Relaxed structures from a DFT study of Ni at the coincidence interface of Cu(001) with TiN(001)

They can include metastable forms and reference structures, such as a clean host or a free molecule. Learned potentials proposed many of the starting structures, and made any amorphous part.

A periodic cell (Cu104N36NiTi36), relaxed in r2SCAN with the first 31 atoms held:
177
Lattice="-7.5849 5.0566 0 -5.0566 -7.5849 0 3.7924 -2.5283 23.6599" pbc="T T T"
Ti -2.956 -7.203 19.231
Ti -5.434 -5.484 19.231
N -3.381 -5.057 19.236
Ti -1.305 -4.626 19.229
Ti -8.009 -3.838 19.235
Ti -3.754 -2.96 19.229
N -1.678 -2.529 19.236
Ti 0.374 -2.102 19.231
N 2.525 -1.682 19.234
Ti -2.104 -0.383 19.231
N -0.001 -0.001 19.191
Ti -4.635 1.309 19.235
N -2.529 1.681 19.234
N -0.866 -6.723 19.313
N 0.861 -4.191 19.315
N -5.921 -3.395 19.315
Ti -6.322 -1.265 19.269
N -4.193 -0.863 19.313
Cu -1.182 -6.408 21.412
Cu 1.172 -3.877 21.412
Cu -6.232 -3.709 21.412
Cu -3.877 -1.178 21.412
Cu -6.346 -6.317 21.674
Cu -3.788 -6.297 21.678
Cu -1.272 -1.289 21.678
Cu 1.286 -1.269 21.674
Cu -1.25 -8.886 21.751
Cu -3.756 -3.778 21.751
Cu -1.303 -3.808 21.751
Cu -3.809 1.3 21.751
Cu -6.322 -1.265 21.855
Cu -10.118 -3.798 1.545
Cu -7.593 -3.789 1.544
Cu -5.055 1.258 1.546
Cu -2.529 1.268 1.545
Cu -5.069 -6.327 1.555
Cu -5.053 -3.802 1.568
Cu -2.531 -3.794 1.565
Cu -10.104 -1.258 1.57
Cu -7.587 -1.277 1.561
Cu -5.061 -1.254 1.563
Cu -2.543 -1.273 1.571
Cu -7.594 1.271 1.57
Cu -7.578 3.796 1.555
Cu -6.333 -5.057 3.335
Cu -11.373 -2.527 3.347
Cu -1.273 -0.004 3.346
Cu -6.315 2.527 3.337
Cu -3.795 2.527 3.337
Cu -3.797 -5.063 3.358
Cu -8.858 -2.542 3.356
Cu -6.327 -2.533 3.351
Cu -3.799 -2.528 3.362
Cu -1.267 -2.525 3.359
Cu -8.849 -0.004 3.362
Cu -6.323 0 3.351
Cu -3.789 0.011 3.356
Cu -5.079 -6.318 5.12
Cu -7.594 -3.817 5.142
Cu -5.084 -3.806 5.135
Cu -2.533 -3.795 5.138
Cu -7.59 -1.275 5.134
Cu -5.061 -1.259 5.13
Cu 0.017 -1.268 5.122
Cu -7.567 1.274 5.133
Cu -5.056 1.286 5.141
Cu -2.532 1.291 5.149
Cu -10.113 -3.821 5.15
Cu -10.127 -1.28 5.155
Cu -2.522 -1.252 5.152
Cu -3.821 -7.647 6.911
Cu -3.869 -5.085 6.915
Cu -8.844 -2.583 6.902
Cu -6.332 -2.551 6.916
Cu -3.811 -2.548 6.888
Cu -1.199 -2.503 6.911
Cu -8.843 0.016 6.89
Cu -6.324 0.015 6.913
Cu -3.804 0.048 6.888
Cu -1.241 0.063 6.907
Cu -6.371 -5.052 7.016
Cu -6.279 2.525 7.011
Cu -8.847 -5.056 7.05
Cu -2.552 -6.436 8.51
Cu -2.513 -1.146 8.501
Cu -2.537 -3.794 8.565
Cu -5.065 -1.364 8.643
Cu -7.593 -1.167 8.653
Cu -5.038 1.144 8.725
Cu -5.12 -6.342 8.78
Cu -5.054 -3.849 8.834
Cu -7.604 -3.676 8.768
Cu 0.049 -1.244 8.777
Cu -7.599 1.322 8.826
Cu -10.019 -4.042 9.239
Cu -2.626 1.533 9.275
Cu -3.399 -5.171 10.278
Cu -1.673 -2.418 10.27
Cu -8.917 -2.039 10.411
Cu -3.738 -0.506 10.399
Cu -6.295 -0.034 10.441
Cu -6.345 -2.474 10.46
Cu -3.797 -7.518 10.564
Cu -1.273 -0.076 10.573
Cu -5.735 -5.213 10.951
Cu -1.093 -4.658 10.974
Cu -3.963 -2.931 10.977
Cu 0.65 -2.367 10.955
Cu -4.602 1.642 11.062
Ni -8.022 -4.108 11.174
N -2.965 -7.17 12.975
N -5.483 -5.473 12.983
Ti -3.367 -5.099 12.953
N -1.254 -4.644 12.977
Ti -10.13 -4.133 12.981
N -8.013 -3.795 13.014
Ti -5.902 -3.351 13.009
N -3.8 -2.946 12.978
Ti -1.69 -2.493 12.954
N 0.433 -2.12 12.978
Ti -8.373 -1.674 12.977
N -6.319 -1.266 13.014
Ti -4.264 -0.851 12.982
N -2.09 -0.419 12.972
Ti -0.001 0 12.991
Ti -6.725 0.819 13.017
N -4.627 1.254 13.021
Ti -2.516 1.607 12.974
N -3.369 -5.059 15.014
N -10.115 -4.209 15.027
N -1.687 -2.531 15.015
N -8.425 -1.684 15.046
N -4.215 -0.848 15.049
N 0 -0.003 15.024
N -2.526 1.681 15.026
Ti -2.938 -7.155 15.082
Ti -5.48 -5.471 15.065
Ti -1.272 -4.633 15.062
Ti -8.01 -3.804 15.052
N -5.9 -3.373 15.056
Ti -3.784 -2.957 15.064
Ti 0.42 -2.115 15.062
Ti -6.321 -1.267 15.115
Ti -2.116 -0.434 15.08
N -6.742 0.841 15.058
Ti -4.628 1.275 15.069
Ti -2.535 -9.263 17.161
N -2.948 -7.165 17.191
Ti -0.837 -6.741 17.186
N -5.476 -5.477 17.184
Ti -3.367 -5.068 17.157
N -1.263 -4.635 17.187
Ti 0.844 -4.222 17.183
N -8.004 -3.792 17.187
Ti -5.899 -3.365 17.185
N -3.794 -2.951 17.188
Ti -1.692 -2.521 17.156
N 0.418 -2.11 17.183
N -6.321 -1.265 17.235
Ti -4.221 -0.845 17.184
N -2.111 -0.421 17.191
Ti 0 0 17.153
N -4.639 1.264 17.197
Ti -2.525 1.675 17.16
Cu -2.515 -7.562 23.398
Cu 0.001 -7.61 23.437
Cu -2.509 -5.086 23.44
Cu -0.028 -5.061 23.435
Cu -7.554 -5.035 23.436
Cu -5.082 -5.043 23.398
Cu 2.492 -2.553 23.436
Cu -5.034 -2.526 23.436
Cu -2.553 -2.501 23.44
Cu 0.021 -2.544 23.4
Cu -5.062 0.023 23.438
Cu -2.547 -0.026 23.398
Cu -0.003 -0.001 23.423

A periodic cell (Cu104N36NiTi36), relaxed in r2SCAN with the first 31 atoms held:
177
Lattice="-7.5849 5.0566 0 -5.0566 -7.5849 0 3.7924 -2.5283 23.6599" pbc="T T T"
Ti -2.956 -7.203 19.231
Ti -5.434 -5.484 19.231
N -3.381 -5.057 19.236
Ti -1.305 -4.626 19.229
Ti -8.009 -3.838 19.235
Ti -3.754 -2.96 19.229
N -1.678 -2.529 19.236
Ti 0.374 -2.102 19.231
N 2.525 -1.682 19.234
Ti -2.104 -0.383 19.231
N -0.001 -0.001 19.191
Ti -4.635 1.309 19.235
N -2.529 1.681 19.234
N -0.866 -6.723 19.313
N 0.861 -4.191 19.315
N -5.921 -3.395 19.315
Ti -6.322 -1.265 19.269
N -4.193 -0.863 19.313
Cu -1.182 -6.408 21.412
Cu 1.172 -3.877 21.412
Cu -6.232 -3.709 21.412
Cu -3.877 -1.178 21.412
Cu -6.346 -6.317 21.674
Cu -3.788 -6.297 21.678
Cu -1.272 -1.289 21.678
Cu 1.286 -1.269 21.674
Cu -1.25 -8.886 21.751
Cu -3.756 -3.778 21.751
Cu -1.303 -3.808 21.751
Cu -3.809 1.3 21.751
Cu -6.322 -1.265 21.855
Cu -10.115 -3.797 1.542
Cu -7.589 -3.787 1.543
Cu -5.051 1.259 1.544
Cu -2.525 1.269 1.544
Cu -5.065 -6.326 1.552
Cu -5.048 -3.8 1.566
Cu -2.528 -3.792 1.561
Cu -10.1 -1.256 1.567
Cu -7.583 -1.275 1.559
Cu -5.056 -1.253 1.559
Cu -2.54 -1.272 1.567
Cu -7.591 1.273 1.568
Cu -7.575 3.798 1.551
Cu -8.847 -5.055 3.333
Cu -6.326 -5.055 3.332
Cu -11.368 -2.524 3.341
Cu -6.32 -2.53 3.347
Cu -6.317 0.003 3.347
Cu -1.268 -0.003 3.343
Cu -6.31 2.531 3.332
Cu -3.791 -5.062 3.355
Cu -8.854 -2.54 3.351
Cu -3.793 -2.526 3.359
Cu -1.261 -2.521 3.355
Cu -8.844 -0.001 3.358
Cu -3.784 0.012 3.352
Cu -5.071 -6.319 5.118
Cu -10.108 -3.817 5.146
Cu -7.589 -3.814 5.136
Cu -5.076 -3.805 5.127
Cu -2.524 -3.792 5.133
Cu -7.584 -1.273 5.125
Cu -5.053 -1.254 5.126
Cu 0.025 -1.262 5.119
Cu -7.558 1.279 5.125
Cu -5.048 1.292 5.134
Cu -2.525 1.294 5.142
Cu -10.12 -1.28 5.151
Cu -2.513 -1.247 5.15
Cu -3.813 -7.646 6.916
Cu -3.858 -5.083 6.903
Cu -8.84 -2.579 6.9
Cu -6.32 -2.549 6.899
Cu -3.801 -2.547 6.876
Cu -1.185 -2.498 6.902
Cu -8.831 0.019 6.88
Cu -6.315 0.024 6.9
Cu -3.793 0.055 6.886
Cu -1.232 0.069 6.912
Cu -8.841 -5.054 7.041
Cu -6.354 -5.051 7.009
Cu -6.272 2.53 7.012
Cu -2.544 -6.42 8.508
Cu -2.521 -3.786 8.544
Cu -2.506 -1.153 8.494
Cu -5.055 -1.36 8.619
Cu -7.571 -1.167 8.63
Cu -7.576 -3.679 8.73
Cu -5.04 1.145 8.724
Cu -5.102 -6.333 8.784
Cu -5.015 -3.839 8.842
Cu 0.049 -1.242 8.785
Cu -7.596 1.327 8.833
Cu -10.023 -4.025 9.21
Cu -2.614 1.485 9.212
Cu -3.374 -5.135 10.276
Cu -1.714 -2.424 10.286
Cu -6.296 -2.489 10.445
Cu -8.882 -2.022 10.389
Cu -3.74 -0.567 10.407
Cu -6.296 -0.055 10.436
Cu -3.77 -7.494 10.575
Cu -1.267 -0.078 10.569
Cu -5.697 -5.226 10.961
Cu -1.076 -4.652 10.98
Cu 0.639 -2.35 10.956
Cu -8.016 -4.157 11.058
Ni -3.96 -2.965 11.125
Cu -4.61 1.607 11.057
Ti -3.366 -5.106 12.944
Ti -1.688 -2.486 12.945
N -2.968 -7.172 12.969
N -5.492 -5.477 12.987
N -1.258 -4.646 12.979
Ti -10.127 -4.142 12.999
N -8.018 -3.795 13.014
Ti -5.926 -3.35 13.004
N -3.803 -2.944 12.983
N 0.43 -2.121 12.978
Ti -8.381 -1.681 12.98
N -6.327 -1.265 13.022
Ti -4.275 -0.848 12.97
N -2.093 -0.418 12.973
Ti 0 -0.002 12.991
Ti -6.734 0.817 13.017
N -4.627 1.259 13.015
Ti -2.515 1.605 12.999
N -3.371 -5.058 15.012
Ti -3.789 -2.957 15.043
N -1.691 -2.531 15.013
N -8.429 -1.685 15.049
N -4.219 -0.85 15.047
N -0.002 -0.004 15.024
N -2.528 1.68 15.033
N -5.061 3.372 15.031
Ti -2.942 -7.156 15.081
Ti -5.476 -5.471 15.065
Ti -1.277 -4.632 15.063
Ti -8.012 -3.803 15.07
N -5.901 -3.374 15.056
Ti 0.417 -2.115 15.063
Ti -6.323 -1.267 15.118
Ti -2.12 -0.436 15.082
N -6.745 0.841 15.058
Ti -4.634 1.269 15.069
Ti -2.535 -9.263 17.157
N -2.949 -7.165 17.191
Ti -0.838 -6.739 17.186
N -5.476 -5.477 17.184
Ti -3.366 -5.069 17.16
N -1.265 -4.635 17.186
Ti 0.84 -4.225 17.183
N -8.005 -3.793 17.197
Ti -5.902 -3.365 17.188
N -3.795 -2.952 17.177
Ti -1.692 -2.521 17.16
N 0.415 -2.11 17.184
N -6.322 -1.266 17.235
Ti -4.222 -0.846 17.189
N -2.112 -0.423 17.191
Ti -0.004 0 17.154
N -4.64 1.262 17.197
Ti -2.524 1.672 17.157
Cu -2.513 -7.561 23.397
Cu 0.003 -7.61 23.436
Cu -2.507 -5.086 23.439
Cu -0.026 -5.06 23.433
Cu -7.552 -5.034 23.434
Cu -5.08 -5.042 23.398
Cu 2.494 -2.551 23.434
Cu -5.031 -2.525 23.434
Cu -2.551 -2.5 23.439
Cu 0.023 -2.544 23.398
Cu -5.06 0.024 23.436
Cu -2.545 -0.025 23.397
Cu 0 0 23.422

A periodic cell (Cu104N36NiTi36), relaxed in r2SCAN with the first 31 atoms held:
177
Lattice="-7.5849 5.0566 0 -5.0566 -7.5849 0 3.7924 -2.5283 23.6599" pbc="T T T"
Ti -2.956 -7.203 19.231
Ti -5.434 -5.484 19.231
N -3.381 -5.057 19.236
Ti -1.305 -4.626 19.229
Ti -8.009 -3.838 19.235
Ti -3.754 -2.96 19.229
N -1.678 -2.529 19.236
Ti 0.374 -2.102 19.231
N 2.525 -1.682 19.234
Ti -2.104 -0.383 19.231
N -0.001 -0.001 19.191
Ti -4.635 1.309 19.235
N -2.529 1.681 19.234
N -0.866 -6.723 19.313
N 0.861 -4.191 19.315
N -5.921 -3.395 19.315
Ti -6.322 -1.265 19.269
N -4.193 -0.863 19.313
Cu -1.182 -6.408 21.412
Cu 1.172 -3.877 21.412
Cu -6.232 -3.709 21.412
Cu -3.877 -1.178 21.412
Cu -6.346 -6.317 21.674
Cu -3.788 -6.297 21.678
Cu -1.272 -1.289 21.678
Cu 1.286 -1.269 21.674
Cu -1.25 -8.886 21.751
Cu -3.756 -3.778 21.751
Cu -1.303 -3.808 21.751
Cu -3.809 1.3 21.751
Cu -6.322 -1.265 21.855
Cu -10.113 -3.8 1.545
Cu -7.587 -3.791 1.545
Cu -5.049 1.256 1.545
Cu -2.524 1.265 1.546
Cu -5.064 -6.329 1.554
Cu -5.047 -3.804 1.569
Cu -2.525 -3.796 1.563
Cu -10.098 -1.26 1.571
Cu -7.582 -1.279 1.562
Cu -5.054 -1.256 1.562
Cu -2.537 -1.275 1.57
Cu -7.589 1.27 1.568
Cu -7.573 3.794 1.552
Cu -6.324 -5.061 3.335
Cu -11.367 -2.53 3.345
Cu -6.317 -2.535 3.35
Cu -1.265 -0.009 3.346
Cu -6.308 2.524 3.335
Cu -3.789 2.524 3.337
Cu -3.789 -5.067 3.358
Cu -8.851 -2.545 3.356
Cu -3.79 -2.532 3.361
Cu -1.258 -2.526 3.358
Cu -8.84 -0.005 3.361
Cu -6.314 -0.002 3.35
Cu -3.781 0.006 3.356
Cu -5.069 -6.325 5.122
Cu -10.107 -3.825 5.147
Cu -7.583 -3.821 5.138
Cu -5.072 -3.811 5.132
Cu -2.52 -3.797 5.136
Cu -7.577 -1.277 5.13
Cu -5.047 -1.262 5.131
Cu 0.026 -1.272 5.124
Cu -7.555 1.273 5.134
Cu -5.045 1.281 5.141
Cu -2.522 1.284 5.146
Cu -10.117 -1.282 5.151
Cu -2.51 -1.256 5.155
Cu -3.812 -7.657 6.914
Cu -3.852 -5.09 6.91
Cu -8.837 -2.581 6.888
Cu -6.313 -2.554 6.911
Cu -3.793 -2.556 6.887
Cu -1.18 -2.507 6.917
Cu -8.826 0.018 6.887
Cu -6.308 0.013 6.909
Cu -3.786 0.043 6.898
Cu -1.228 0.054 6.916
Cu -6.355 -5.065 7.011
Cu -6.27 2.518 7.018
Cu -3.787 2.522 7.035
Cu -2.538 -6.437 8.502
Cu -2.496 -1.163 8.511
Cu -2.514 -3.798 8.565
Cu -5.042 -1.376 8.647
Cu -7.573 -1.166 8.635
Cu -7.606 -3.683 8.718
Cu -5.031 1.135 8.728
Cu -5.088 -6.359 8.784
Cu -5.039 -3.867 8.826
Cu 0.077 -1.264 8.808
Cu -7.568 1.332 8.867
Cu -10.04 -4.047 9.23
Cu -2.591 1.489 9.2
Cu -3.376 -5.17 10.277
Cu -1.665 -2.43 10.284
Cu -6.344 -2.504 10.431
Cu -8.894 -2.028 10.393
Cu -3.724 -0.481 10.4
Cu -6.29 -0.072 10.447
Cu -3.765 -7.518 10.596
Cu -1.249 -0.087 10.568
Cu -5.704 -5.235 10.959
Cu -1.075 -4.66 10.982
Cu -3.971 -2.924 10.97
Cu -8.024 -4.17 11.056
Ni 0.581 -2.286 11.105
Cu -4.673 1.645 11.061
Ti -1.708 -2.488 12.946
Ti -5.064 -7.578 12.982
N -2.964 -7.165 12.975
N -5.491 -5.47 12.98
Ti -3.364 -5.097 12.951
N -1.259 -4.644 12.981
Ti -10.12 -4.126 12.983
N -8.018 -3.793 13.014
Ti -5.912 -3.351 13.018
N -3.804 -2.944 12.975
N 0.429 -2.116 12.981
Ti -8.374 -1.678 12.979
N -6.323 -1.266 13.016
Ti -4.272 -0.85 12.982
N -2.099 -0.417 12.976
Ti -6.732 0.82 12.998
N -4.626 1.259 13.019
Ti -2.526 1.604 12.995
N -3.372 -5.056 15.014
N -10.119 -4.208 15.028
N -1.691 -2.528 15.012
Ti 0.417 -2.112 15.044
N -8.427 -1.683 15.049
N -4.22 -0.847 15.049
N -0.003 -0.001 15.021
N -2.529 1.681 15.031
Ti -2.943 -7.153 15.082
Ti -5.478 -5.474 15.062
Ti -1.272 -4.629 15.062
Ti -8.012 -3.802 15.068
N -5.902 -3.373 15.058
Ti -3.789 -2.956 15.064
Ti -6.324 -1.263 15.116
Ti -2.12 -0.433 15.082
N -6.746 0.845 15.053
Ti -4.64 1.275 15.069
Ti -2.535 -9.262 17.16
N -2.95 -7.164 17.191
Ti -0.84 -6.739 17.185
N -5.476 -5.477 17.184
Ti -3.365 -5.067 17.157
N -1.264 -4.634 17.187
Ti 0.84 -4.221 17.186
N -8.006 -3.792 17.197
Ti -5.901 -3.365 17.182
N -3.795 -2.951 17.187
Ti -1.695 -2.52 17.159
N 0.415 -2.109 17.173
N -6.323 -1.264 17.235
Ti -4.221 -0.844 17.185
N -2.111 -0.422 17.191
Ti -0.002 0 17.156
N -4.641 1.265 17.197
Ti -2.528 1.674 17.158
Cu -2.512 -7.562 23.398
Cu 0.004 -7.612 23.437
Cu -2.506 -5.087 23.44
Cu -0.026 -5.062 23.435
Cu -7.551 -5.036 23.436
Cu -5.079 -5.044 23.399
Cu 2.495 -2.553 23.436
Cu -5.031 -2.527 23.435
Cu -2.55 -2.502 23.441
Cu 0.024 -2.545 23.398
Cu -5.06 0.022 23.437
Cu -2.544 -0.027 23.397
Cu 0.001 -0.002 23.424

A periodic cell (Cu104N36NiTi36), relaxed in r2SCAN with the first 31 atoms held:
177
Lattice="-7.5849 5.0566 0 -5.0566 -7.5849 0 3.7924 -2.5283 23.6599" pbc="T T T"
Ti -2.956 -7.203 19.231
Ti -5.434 -5.484 19.231
N -3.381 -5.057 19.236
Ti -1.305 -4.626 19.229
Ti -8.009 -3.838 19.235
Ti -3.754 -2.96 19.229
N -1.678 -2.529 19.236
Ti 0.374 -2.102 19.231
N 2.525 -1.682 19.234
Ti -2.104 -0.383 19.231
N -0.001 -0.001 19.191
Ti -4.635 1.309 19.235
N -2.529 1.681 19.234
N -0.866 -6.723 19.313
N 0.861 -4.191 19.315
N -5.921 -3.395 19.315
Ti -6.322 -1.265 19.269
N -4.193 -0.863 19.313
Cu -1.182 -6.408 21.412
Cu 1.172 -3.877 21.412
Cu -6.232 -3.709 21.412
Cu -3.877 -1.178 21.412
Cu -6.346 -6.317 21.674
Cu -3.788 -6.297 21.678
Cu -1.272 -1.289 21.678
Cu 1.286 -1.269 21.674
Cu -1.25 -8.886 21.751
Cu -3.756 -3.778 21.751
Cu -1.303 -3.808 21.751
Cu -3.809 1.3 21.751
Cu -6.322 -1.265 21.855
Cu -10.141 -3.801 1.546
Cu -7.615 -3.792 1.546
Cu -5.078 1.256 1.547
Cu -2.552 1.264 1.546
Cu -5.091 -6.331 1.553
Cu -5.075 -3.805 1.57
Cu -2.554 -3.797 1.565
Cu -10.127 -1.261 1.571
Cu -7.609 -1.279 1.562
Cu -5.083 -1.256 1.562
Cu -2.566 -1.276 1.569
Cu -7.617 1.269 1.569
Cu -7.601 3.793 1.554
Cu -6.363 -5.062 3.335
Cu -11.408 -2.531 3.349
Cu -1.306 -0.009 3.344
Cu -6.349 2.523 3.338
Cu -3.83 2.523 3.337
Cu -3.83 -5.07 3.359
Cu -8.893 -2.544 3.356
Cu -6.359 -2.535 3.351
Cu -3.832 -2.532 3.361
Cu -1.3 -2.53 3.358
Cu -8.882 -0.008 3.363
Cu -6.357 -0.003 3.353
Cu -3.825 0.006 3.356
Cu -5.122 -6.327 5.125
Cu -7.638 -3.822 5.135
Cu -5.123 -3.81 5.132
Cu -2.576 -3.803 5.138
Cu -7.636 -1.279 5.135
Cu -5.107 -1.265 5.135
Cu -2.566 -1.259 5.146
Cu -0.029 -1.275 5.123
Cu -7.612 1.272 5.138
Cu -5.101 1.28 5.145
Cu -2.575 1.284 5.143
Cu -10.16 -3.825 5.151
Cu -10.173 -1.286 5.162
Cu -3.888 -7.661 6.922
Cu -3.924 -5.088 6.921
Cu -8.899 -2.592 6.902
Cu -6.391 -2.567 6.908
Cu -3.852 -2.554 6.892
Cu -1.264 -2.503 6.915
Cu -8.895 0.013 6.893
Cu -6.384 0.012 6.916
Cu -3.847 0.035 6.885
Cu -1.305 0.051 6.907
Cu -6.419 -5.063 7.007
Cu -6.336 2.526 7.02
Cu -3.837 2.517 7.038
Cu -2.619 -6.445 8.495
Cu -2.57 -1.13 8.546
Cu -2.591 -3.8 8.576
Cu -5.143 -1.365 8.592
Cu -7.656 -3.703 8.741
Cu -7.674 -1.179 8.676
Cu -5.062 1.154 8.714
Cu -5.219 -6.357 8.783
Cu -0.079 -1.236 8.799
Cu -7.651 1.324 8.81
Cu -5.109 -3.865 8.853
Cu -10.123 -4.014 9.182
Cu -2.619 1.441 9.314
Cu -3.428 -5.205 10.282
Cu -1.693 -2.444 10.275
Cu -6.376 -2.432 10.446
Cu -9.045 -2.063 10.427
Cu -3.899 -0.551 10.387
Cu -6.347 0.006 10.415
Cu -3.978 -7.526 10.506
Cu 0.643 -2.385 10.945
Cu -5.735 -5.329 10.984
Cu -1.122 -4.69 10.971
Cu -3.994 -2.968 10.972
Ni -1.574 -0.187 11.032
Cu -8.003 -4.139 11.068
Cu -4.612 1.642 11.051
Ti -1.66 -2.51 12.938
N -2.06 -0.409 12.912
Ti -4.999 -7.571 12.97
N -2.935 -7.167 12.994
N -5.461 -5.456 13
Ti -3.345 -5.09 12.957
N -1.237 -4.64 12.976
Ti -10.109 -4.135 13.001
N -7.994 -3.793 13.022
Ti -5.897 -3.352 13.019
N -3.781 -2.942 12.97
N 0.459 -2.119 12.978
Ti -8.36 -1.682 12.994
N -6.309 -1.267 13.018
Ti -4.262 -0.854 12.962
Ti -6.715 0.815 13.012
N -4.604 1.262 13.011
Ti -2.513 1.642 12.995
N -5.044 -7.585 15.021
N -7.57 -5.906 15.031
N -3.354 -5.053 15.019
N -10.101 -4.211 15.035
N -1.674 -2.524 15.006
N -4.2 -0.846 15.037
Ti -2.094 -0.429 15.046
Ti -2.927 -7.15 15.091
Ti -5.461 -5.474 15.069
Ti -1.258 -4.626 15.065
Ti -7.996 -3.803 15.077
N -5.886 -3.371 15.059
Ti -3.771 -2.948 15.061
Ti 0.431 -2.11 15.062
N -8.412 -1.682 15.055
Ti -6.306 -1.262 15.116
N -6.73 0.843 15.056
Ti -4.621 1.264 15.07
Ti -2.53 -9.266 17.157
Ti -5.051 -7.585 17.158
N -2.943 -7.164 17.196
Ti -0.833 -6.739 17.185
N -5.47 -5.477 17.185
Ti -3.362 -5.062 17.157
N -1.257 -4.632 17.188
Ti 0.851 -4.218 17.183
N -7.998 -3.792 17.2
Ti -5.89 -3.364 17.184
N -3.787 -2.949 17.186
Ti -1.687 -2.52 17.156
N 0.421 -2.108 17.183
N -6.315 -1.265 17.236
Ti -4.213 -0.846 17.186
N -2.103 -0.421 17.169
N -4.632 1.263 17.195
Ti -2.521 1.675 17.159
Cu -2.526 -7.563 23.399
Cu -0.01 -7.61 23.436
Cu -2.521 -5.087 23.442
Cu -0.041 -5.065 23.434
Cu -7.565 -5.038 23.438
Cu -5.093 -5.044 23.398
Cu 2.48 -2.555 23.433
Cu -5.046 -2.53 23.436
Cu -2.564 -2.501 23.44
Cu 0.01 -2.545 23.401
Cu -5.074 0.023 23.437
Cu -2.557 -0.028 23.397
Cu -0.014 -0.002 23.424
